Simulation summary

Calculations on SrCa3Ru2Ga2 (space group Cm) with r²SCAN yield a density of states within about 0.4 eV of the Fermi level of 0.636 states/eV per atom and an energy of mixing from Sr2RuGa and Ca2RuGa in the R3m structure of 2.015 meV/atom.

With r²SCAN, we obtain for Cr4InGeC2 (space group P-6m2) a density of states within about 0.4 eV of the Fermi level of 0.904 states/eV per atom.

Calculations on a germanium substitutional on indium (next to 3 As and 1 P) in In₂Ga₃P₂As₃ (space group Cm, #8) (1/6 substitution) with WC (remark: doubtful: it includes the strain energy of another functional's geometry) yield a substitution energy of 0.72 eV.

With r²SCAN, we obtain for Y₅CuGa₄ (1 0 1) (space group P4/mmm, #123) (10.2 Å slab) a work function of 3.72 eV.

Calculations on TaNiAl₆ (space group C2, #5) with PBEsol yield a density of states within about 0.4 eV of the Fermi level of 0.343 states/eV per atom.

With r²SCAN, we obtain for Ti₄Ru₅Ge (space group P4/mmm, #123) a volume of 14.2 Å³/atom.

Calculations on Mg₆S₅Se (space group C222, #21) with PBEsol yield a mean electron mass of 0.24 m_e.

With r²SCAN, we obtain for a neutral Ba-on-Li antisite in NaLiBa2H6 (space group P4/mmm) (40-atom cell) a mean outward shift of the defect site's first shell of neighbours of 0.233 Å and a largest shift of a host atom of 1.265 Å.